{"compound": "Mo6Os7Ir2N3", "space_group": "Cm", "method": "r2SCAN", "volume [Å3/atom]": 12.9}
{"compound": "monoclinic Ca1 F1 Na1 O4 Si1 Sr1(10-1)", "space_group": "P21/c", "method": "r2SCAN", "surface energy σ [J m⁻²]": 0.80}
{"compound": "rhombohedral Sc4Hf3Zr2C6N2HF", "space_group": "R-3m", "method": "r2SCAN", "elongation of the equilibrium crystal shape": 1, "flatness of the minimum-surface-energy crystal shape": 32.12, "Wulff area ratio A_{hkl}/A_total for the dominant form [%]": 95, "area-weighted mean surface energy from the Wulff construction [J m⁻²]": 0.25, "sphericity of the Wulff shape": 0.22}
{"compound": "hexagonal Ni1 Pd2 Zr1", "space_group": "P63/mmc", "system": "dilute Au impurity", "method": "r2SCAN", "E_sol(Au_Pd) [eV]": -0.13, "Pd-site substitutional solution enthalpy of Au at solute saturation [eV]": 0.62, "ΔV per Au-for-Pd substitution [Å³]": 3.5}